Crystal; Symmetry; Case; Functional; Remark; Result
MgHf; R-3m, No. 166; neutral point defect V_Mg, 32-atom host supercell, Hf-rich regime; LAK; doubtful: it includes the strain energy of another functional's geometry; defect formation energy 2.1 eV
InAlPSb (11-20) surface; R3m, No. 160; 6.5 Å thick film; PBE; -; specific surface energy 0.6 J/m^2